DFT results

Q: What does DD-PBE0 on HSE06 geometries give for the $\mathrm{Ni_{Ti}}$ defect in rutile (titanium dioxide) (charge -2, spin 1, about D2h symmetry, nucleus: Ni with 6 O at 2.04 to 2.05 Å, part of the defect and with the most spin) (remark: not checked against measurements)?
A: The eQV_zz/h for ⁶¹Ni is 5.60 MHz.